Compound & Method & Zn-N distance to the leaving ligand in the reactant [Å] & Total Wiberg-Mayer bond order to the leaving ligand & Relaxed force constant of the bond that breaks [N/m] & Bader charge on the leaving ligand in the reactant [e] & Electronic dissociation energy to unrelaxed fragments [kJ/mol] \\
\hline
gas-phase reaction ZnCl2(NH3) → ZnCl2 + NH3 & PBE0-D3(BJ) & 2.110 & 0.20 & 83 & 0.14 & 118 \\